Relaxed structures from a DFT study of vanadium (V, which isn't a vacancy) on Hf's site in HfSiO4 (I41/amd)

They can include metastable forms and reference structures, such as a clean host or a free molecule. Learned potentials proposed many of the starting structures, and made any amorphous part.

A periodic cell (Hf29O120Si30V, net moment 1 μB), relaxed in HSE06:
180
Lattice="9.8718 3.2906 8.9562 3.2906 -9.8718 -8.9562 -3.2906 9.8718 -8.9562" pbc="T T T"
O 0.002 0.292 -16.542
Si 0.002 1.618 -15.68
O 1.227 -1.727 -15.227
O 1.206 1.694 -14.575
Hf 3.27 1.645 -14.184
O 3.289 -0.438 -13.766
O 0.005 3.736 -13.081
Si 3.29 -1.65 -12.687
Hf 0.002 1.648 -12.696
O 2.081 -4.959 -12.275
O 2.084 1.639 -12.267
O 4.507 1.642 -12.27
O 2.079 -1.661 -11.606
O 4.499 -1.656 -11.605
Si 3.294 -4.969 -11.206
Si 3.297 1.635 -11.192
Hf 0.011 4.937 -11.194
O -0.001 0.429 -10.785
O 6.58 0.435 -10.783
O 0.005 2.858 -10.778
O 6.594 2.858 -10.777
O 3.293 -6.215 -10.13
O 3.292 -3.78 -10.11
O 3.293 0.421 -10.115
O 3.305 2.85 -10.116
V 3.292 -8.114 -9.895
Hf 3.284 -1.67 -9.701
Si 0.001 1.641 -9.71
Si 6.586 1.644 -9.7
Hf 3.327 4.931 -9.697
O 1.198 -1.654 -9.289
O 5.366 -1.654 -9.287
O -1.196 4.946 -9.294
O 1.236 4.937 -9.289
O 5.479 4.931 -9.298
O 5.36 -4.945 -8.632
O 1.213 1.639 -8.63
O 5.372 1.643 -8.625
O 7.791 1.635 -8.62
O -1.207 8.218 -8.62
Hf 3.29 -4.989 -8.195
Si 6.578 -1.649 -8.209
Hf 3.298 1.632 -8.213
Si 0.018 4.939 -8.218
Si 6.713 4.936 -8.231
O 3.291 -7.084 -7.85
O 3.284 -2.88 -7.795
O 3.284 -0.452 -7.798
O 3.32 3.722 -7.804
O 3.322 6.141 -7.804
O 6.646 6.147 -7.151
O 6.577 -2.863 -7.133
O 6.572 -0.441 -7.128
O 0.008 3.725 -7.143
O 6.665 3.726 -7.149
O 0.019 6.145 -7.134
Hf 6.579 -4.941 -6.719
Si 3.284 -1.665 -6.719
Hf 0.001 1.644 -6.737
Hf 6.595 1.642 -6.718
Si 3.314 4.932 -6.723
Hf -0.012 8.226 -6.721
O 2.082 -4.956 -6.3
O 4.499 -4.957 -6.301
O 2.079 1.644 -6.31
O 4.504 1.643 -6.303
O 8.645 1.564 -6.271
O 2.078 8.227 -6.307
O 4.502 8.229 -6.305
O 2.071 -1.655 -5.639
O 4.494 -1.652 -5.639
O 8.663 -1.645 -5.64
O 2.096 4.934 -5.65
O 4.525 4.932 -5.648
O 8.67 4.986 -5.619
Si 3.291 -4.941 -5.218
Hf 6.577 -1.644 -5.224
Si 3.29 1.645 -5.231
Si 9.871 1.622 -5.22
Hf 0.007 4.944 -5.239
Hf 6.607 4.94 -5.228
Si 3.289 8.227 -5.228
O 6.598 -6.148 -4.809
O 6.584 -3.727 -4.807
O -0.001 0.445 -4.816
O 6.557 0.431 -4.796
O 0.002 2.863 -4.823
O 6.576 2.859 -4.811
O 0.018 7.006 -4.802
O 6.573 7.024 -4.809
O 3.291 -3.72 -4.151
O 9.87 2.851 -4.158
O 9.889 -3.729 -4.148
O 3.272 0.44 -4.144
O 9.867 0.428 -4.118
O 3.279 2.855 -4.15
O 3.293 7.015 -4.15
O 3.289 9.439 -4.149
Si 0.001 1.657 -3.754
Si 6.593 -4.938 -3.729
Hf 3.281 -1.645 -3.73
Hf 9.871 -1.645 -3.731
Si 6.569 1.65 -3.728
Hf 3.301 4.938 -3.737
Si 6.582 8.237 -3.728
O 1.204 -1.586 -3.307
O 5.365 -1.646 -3.314
O 7.791 -1.649 -3.315
O 1.217 4.912 -3.32
O 5.369 4.942 -3.316
O 7.791 4.94 -3.311
O 5.371 8.245 -2.65
O 7.794 8.243 -2.651
O 5.388 -4.938 -2.647
O 7.808 -4.938 -2.648
O 1.175 1.669 -2.631
O 5.355 1.655 -2.645
O 7.775 1.651 -2.645
Hf 9.887 -4.94 -2.243
Si 6.578 -1.645 -2.239
Hf 3.278 1.645 -2.243
Hf 9.86 1.642 -2.239
Si 6.578 4.949 -2.236
Hf 3.29 8.227 -2.237
O 3.293 -2.852 -1.829
O 9.885 -2.862 -1.825
O 3.277 -0.428 -1.821
O 9.868 -0.439 -1.818
O 3.278 3.723 -1.827
O 3.29 6.146 -1.827
O 6.594 -2.858 -1.161
O 6.57 -0.431 -1.162
O 6.566 3.734 -1.159
O 6.581 6.164 -1.161
O 6.581 10.376 -1.168
Si 9.875 -1.652 -0.745
Si 3.288 -1.644 -0.746
Hf 6.548 1.651 -0.739
Si 3.285 4.935 -0.749
Hf 6.586 8.267 -0.748
O 11.238 -4.927 -0.37
O 1.926 1.654 -0.37
O 4.395 1.644 -0.342
O 8.638 1.645 -0.328
O 4.5 8.231 -0.332
O 11.091 -1.658 0.328
O 4.504 -1.645 0.327
O 8.664 -1.65 0.333
O 4.494 4.937 0.332
O 8.661 4.932 0.325
Hf 6.579 -1.645 0.744
Si 3.16 1.646 0.725
Si 9.856 1.64 0.745
Hf 6.577 4.949 0.739
Hf 6.582 11.552 0.761
O 6.584 9.434 1.144
O 6.554 0.439 1.154
O 6.555 2.857 1.153
O 6.585 7.018 1.16
O 3.211 0.436 1.807
O 9.865 0.428 1.822
O 3.225 2.857 1.804
O 9.864 2.852 1.823
Hf 9.873 -1.649 2.237
Si 6.562 1.648 2.236
Si 6.583 8.234 2.233
O 7.794 4.934 2.646
O 5.37 4.933 2.654
O 5.351 1.649 3.31
O 7.78 1.643 3.311
O 7.796 8.234 3.313
Hf 9.865 1.647 3.739
Si 6.585 4.935 3.725
O 9.874 -0.423 4.151
O 6.599 3.728 4.811
Hf 6.581 1.644 5.226
O 8.661 1.701 5.647
O 8.699 4.959 6.325
Si 9.869 1.749 6.742
O 9.87 2.975 7.826

A periodic cell (Hf29O120Si30V, charge -1, net moment 2 μB), relaxed in HSE06:
180
Lattice="9.8718 3.2906 8.9562 3.2906 -9.8718 -8.9562 -3.2906 9.8718 -8.9562" pbc="T T T"
O -0.021 0.432 -16.75
Si -0.006 1.644 -15.675
O 1.21 -1.652 -15.256
O 1.213 1.645 -14.604
Hf 3.293 1.654 -14.18
O 3.285 -0.431 -13.764
O 0.003 3.721 -13.105
Si 3.291 -1.643 -12.688
Hf 0 1.637 -12.691
O 2.085 -4.935 -12.276
O 2.077 1.645 -12.276
O 4.495 1.642 -12.275
O 2.079 -1.652 -11.611
O 4.503 -1.64 -11.611
Si 3.29 -4.935 -11.194
Si 3.287 1.645 -11.195
Hf 0.029 4.933 -11.195
O 0.002 0.418 -10.784
O 6.579 0.47 -10.772
O 0.004 2.846 -10.785
O 6.574 2.907 -10.81
O 3.294 -6.143 -10.115
O 3.288 -3.722 -10.117
O 3.29 0.428 -10.122
O 3.273 2.846 -10.11
Hf 3.227 -8.227 -9.719
Hf 3.291 -1.643 -9.702
Si 0.002 1.633 -9.71
Si 6.579 1.714 -9.719
Hf 3.333 4.937 -9.71
O 1.21 -1.658 -9.291
O 5.372 -1.636 -9.289
O -1.21 4.935 -9.285
O 1.209 4.936 -9.306
O 5.228 4.936 -9.075
O 5.368 -4.928 -8.625
O 1.208 1.628 -8.626
O 5.371 1.682 -8.628
O 7.79 1.672 -8.633
O -1.216 8.226 -8.625
Hf 3.286 -4.94 -8.211
Si 6.584 -1.636 -8.211
Hf 3.291 1.659 -8.211
Si 0.012 4.937 -8.217
Si 6.561 4.935 -8.222
O 3.269 -7.016 -7.794
O 3.291 -2.857 -7.795
O 3.293 -0.433 -7.797
O 3.215 3.708 -7.764
O 3.214 6.168 -7.764
O 6.581 -2.852 -7.135
O 6.583 -0.426 -7.135
O 0.01 3.724 -7.139
O 6.628 3.728 -7.116
O 0.007 6.147 -7.135
O 6.629 6.142 -7.115
Hf 6.588 -4.932 -6.707
Si 3.292 -1.644 -6.719
Hf 0.007 1.642 -6.725
Hf 6.583 1.66 -6.723
Si 3.271 4.939 -6.718
Hf 0.001 8.23 -6.717
O 2.085 -4.929 -6.302
O 4.508 -4.938 -6.299
O 2.079 1.628 -6.297
O 4.504 1.649 -6.302
O 8.661 1.629 -6.299
O 4.503 8.233 -6.299
O 2.076 8.254 -6.29
O 4.499 4.94 -5.653
O 8.661 -1.652 -5.641
O 2.08 -1.645 -5.642
O 4.504 -1.647 -5.642
O 2.077 4.941 -5.615
O 8.671 4.931 -5.623
Si 3.296 -4.936 -5.223
Hf 6.586 -1.647 -5.222
Si 3.293 1.646 -5.223
Si 9.872 1.628 -5.22
Hf -0.001 4.934 -5.224
Hf 6.585 4.935 -5.238
Si 3.293 8.244 -5.219
O 6.615 -6.141 -4.805
O 6.614 -3.726 -4.806
O 0.003 0.432 -4.821
O 6.576 0.433 -4.808
O 0.006 2.854 -4.82
O 6.578 2.856 -4.804
O 0.003 7.017 -4.81
O 6.584 7.015 -4.804
O 9.9 -3.729 -4.168
O 3.295 -3.723 -4.148
O 3.297 0.434 -4.146
O 9.873 0.419 -4.14
O 9.872 2.843 -4.146
O 3.292 2.86 -4.148
O 3.294 7.029 -4.144
O 3.298 9.453 -4.137
Si 6.644 -4.934 -3.707
Hf 9.869 -1.684 -3.712
Hf 3.291 -1.644 -3.732
Si 0.002 1.643 -3.739
Si 6.576 1.643 -3.73
Hf 3.29 4.946 -3.735
Si 6.591 8.228 -3.73
O 1.215 -1.645 -3.317
O 5.367 -1.645 -3.317
O 7.785 -1.64 -3.318
O 1.213 4.939 -3.309
O 5.367 4.939 -3.321
O 7.793 4.932 -3.315
O 5.385 -4.935 -2.677
O 1.217 1.645 -2.666
O 5.365 1.646 -2.65
O 7.789 1.64 -2.654
O 5.377 8.233 -2.653
O 7.803 8.226 -2.653
O 7.83 -4.934 -2.611
V 9.978 -4.936 -2.395
Si 6.577 -1.645 -2.236
Hf 9.869 1.617 -2.239
Hf 3.277 1.651 -2.234
Si 6.578 4.935 -2.244
Hf 3.295 8.253 -2.237
O 9.864 -2.908 -1.854
O 3.291 -2.854 -1.824
O 9.868 -0.471 -1.817
O 3.288 -0.432 -1.823
O 3.29 3.735 -1.824
O 3.291 6.162 -1.823
O 6.563 -2.845 -1.152
O 6.578 -0.429 -1.163
O 6.576 3.724 -1.166
O 6.579 6.147 -1.166
O 6.582 10.306 -1.163
Si 9.868 -1.715 -0.763
Si 3.288 -1.643 -0.745
Hf 6.572 1.642 -0.744
Si 3.288 4.948 -0.747
Hf 6.59 8.228 -0.748
O 11.029 -4.937 -0.374
O 8.657 1.633 -0.335
O 2.057 1.65 -0.333
O 4.488 1.65 -0.329
O 4.504 8.236 -0.333
O 8.661 -1.683 0.33
O 11.081 -1.672 0.324
O 4.495 -1.633 0.336
O 4.501 4.942 0.33
O 8.659 4.931 0.319
Hf 6.58 -1.655 0.749
Si 9.869 1.633 0.742
Si 3.268 1.65 0.743
Hf 6.582 4.936 0.74
Hf 6.574 11.519 0.745
O 6.578 0.434 1.161
O 6.58 2.855 1.157
O 6.582 7.016 1.157
O 6.579 9.438 1.161
O 3.28 0.439 1.823
O 9.872 0.423 1.819
O 9.87 2.848 1.816
O 3.281 2.863 1.822
Hf 9.875 -1.663 2.233
Si 6.58 1.645 2.24
Si 6.583 8.225 2.24
O 5.382 4.936 2.643
O 7.801 4.935 2.633
O 7.795 1.646 3.311
O 5.368 1.653 3.315
O 7.797 8.224 3.311
Hf 9.869 1.641 3.728
Si 6.597 4.936 3.719
O 9.88 -0.435 4.147
O 6.609 3.728 4.789
Hf 6.579 1.682 5.244
O 8.667 1.643 5.635
O 8.68 4.935 6.301
Si 9.874 1.646 6.715
O 9.877 2.853 7.795

A periodic cell (Hf29O120Si30V, charge -1, net moment 2 μB), relaxed in HSE06:
180
Lattice="9.8718 3.2906 8.9562 3.2906 -9.8718 -8.9562 -3.2906 9.8718 -8.9562" pbc="T T T"
O 0 0.292 -16.54
Si 0.001 1.625 -15.686
O 1.228 -1.721 -15.229
O 1.208 1.692 -14.58
Hf 3.276 1.647 -14.188
O 3.287 -0.432 -13.767
O 0.005 3.735 -13.088
Si 3.29 -1.643 -12.688
Hf 0.001 1.649 -12.703
O 2.082 -4.93 -12.285
O 2.08 1.642 -12.269
O 4.504 1.64 -12.273
O 2.077 -1.644 -11.612
O 4.502 -1.639 -11.611
Si 3.293 -4.934 -11.204
Si 3.294 1.64 -11.195
Hf 0.009 4.935 -11.2
O -0.002 0.431 -10.786
O 6.581 0.431 -10.781
O 6.576 2.848 -10.783
O 0.005 2.857 -10.779
O 3.292 -6.128 -10.12
O 3.292 -3.719 -10.131
O 3.291 0.429 -10.115
O 3.296 2.853 -10.119
V 3.291 -8.121 -9.861
Hf 3.285 -1.659 -9.698
Si 0.001 1.642 -9.709
Si 6.581 1.641 -9.701
Hf 3.319 4.933 -9.704
O 1.201 -1.647 -9.289
O 5.368 -1.648 -9.288
O -1.2 4.94 -9.294
O 1.227 4.937 -9.293
O 5.407 4.932 -9.282
O 5.374 -4.931 -8.626
O 1.213 1.639 -8.63
O 5.365 1.642 -8.628
O 7.781 1.627 -8.617
O -1.2 8.209 -8.618
Hf 3.291 -5 -8.227
Si 6.579 -1.649 -8.21
Hf 3.294 1.636 -8.209
Si 0.013 4.938 -8.219
Si 6.652 4.932 -8.227
O 3.292 -7.069 -7.838
O 3.286 -2.879 -7.798
O 3.286 -0.448 -7.794
O 3.303 3.721 -7.8
O 3.304 6.145 -7.8
O 6.582 -2.861 -7.133
O 6.569 -0.441 -7.129
O 0.005 3.723 -7.146
O 6.62 3.725 -7.135
O 0.018 6.144 -7.135
O 6.608 6.145 -7.141
Hf 6.579 -4.943 -6.72
Si 3.286 -1.668 -6.722
Hf 0 1.646 -6.725
Hf 6.592 1.644 -6.716
Si 3.304 4.933 -6.722
Hf -0.013 8.227 -6.719
O 2.08 -4.957 -6.302
O 4.505 -4.957 -6.303
O 2.081 1.644 -6.307
O 4.502 1.642 -6.304
O 8.64 1.569 -6.273
O 2.079 8.229 -6.305
O 4.502 8.227 -6.304
O 2.074 -1.655 -5.642
O 4.497 -1.656 -5.642
O 8.661 -1.639 -5.643
O 2.089 4.934 -5.649
O 4.513 4.936 -5.645
O 8.666 4.983 -5.624
Si 3.293 -4.942 -5.228
Hf 6.578 -1.645 -5.225
Si 3.291 1.644 -5.225
Si 9.87 1.625 -5.227
Hf 0.004 4.942 -5.234
Hf 6.599 4.939 -5.232
Si 3.29 8.228 -5.227
O 6.598 -6.147 -4.808
O 6.588 -3.726 -4.809
O 0 0.446 -4.822
O 6.555 0.43 -4.798
O 0.001 2.865 -4.832
O 6.575 2.858 -4.807
O 0.018 7.015 -4.805
O 6.575 7.021 -4.81
O 3.291 -3.723 -4.156
O 9.875 -3.72 -4.154
O 3.29 2.859 -4.154
O 9.868 2.853 -4.162
O 3.291 7.016 -4.151
O 3.293 9.44 -4.15
O 3.283 0.432 -4.15
O 9.867 0.431 -4.123
Si 6.599 -4.936 -3.729
Hf 3.282 -1.643 -3.732
Hf 9.874 -1.646 -3.733
Si 6.564 1.647 -3.727
Si 0.001 1.66 -3.746
Hf 3.295 4.932 -3.737
Si 6.582 8.232 -3.731
O 5.367 -1.652 -3.317
O 1.206 -1.611 -3.314
O 7.791 -1.643 -3.318
O 1.214 4.939 -3.329
O 5.371 4.944 -3.318
O 7.794 4.939 -3.313
O 5.384 -4.936 -2.655
O 7.779 1.648 -2.652
O 1.208 1.673 -2.676
O 5.369 8.231 -2.656
O 7.796 8.229 -2.657
O 7.808 -4.935 -2.648
O 5.355 1.652 -2.645
Hf 9.91 -4.939 -2.221
Si 6.579 -1.645 -2.241
Hf 3.254 1.643 -2.221
Hf 9.863 1.644 -2.243
Si 6.58 4.945 -2.239
Hf 3.29 8.227 -2.24
O 3.292 -2.859 -1.829
O 9.871 -2.852 -1.829
O 3.295 -0.441 -1.827
O 9.869 -0.432 -1.818
O 3.293 3.731 -1.83
O 3.291 6.15 -1.826
O 6.588 -2.857 -1.163
O 6.576 -0.433 -1.164
O 6.575 3.732 -1.162
O 6.582 6.157 -1.161
O 6.581 10.321 -1.186
Si 3.291 -1.649 -0.747
Si 9.871 -1.646 -0.746
Hf 6.555 1.65 -0.746
Si 3.291 4.938 -0.749
Hf 6.585 8.255 -0.747
O 11.135 -4.944 -0.362
O 2.029 1.638 -0.363
O 4.467 1.643 -0.325
O 8.646 1.646 -0.331
O 4.499 8.226 -0.332
O 4.508 -1.647 0.325
O 8.658 -1.648 0.33
O 11.08 -1.643 0.333
O 4.503 4.937 0.329
O 8.661 4.934 0.325
Hf 6.58 -1.645 0.745
Si 3.222 1.642 0.728
Si 9.86 1.642 0.745
Hf 6.58 4.945 0.743
Hf 6.581 11.56 0.737
O 6.581 9.436 1.142
O 6.572 0.436 1.159
O 6.572 2.859 1.158
O 6.582 7.016 1.163
O 3.254 0.435 1.82
O 9.864 0.432 1.823
O 3.265 2.854 1.814
O 9.866 2.855 1.821
Hf 9.877 -1.65 2.236
Si 6.573 1.648 2.237
Si 6.581 8.238 2.231
O 7.792 4.936 2.649
O 5.371 4.934 2.653
O 5.362 1.647 3.313
O 7.788 1.645 3.312
O 7.794 8.236 3.309
Hf 9.868 1.652 3.741
Si 6.583 4.937 3.731
O 9.875 -0.428 4.149
O 6.589 3.725 4.806
Hf 6.583 1.65 5.225
O 8.663 1.678 5.641
O 8.665 4.964 6.28
Si 9.87 1.708 6.741
O 9.87 2.894 7.836
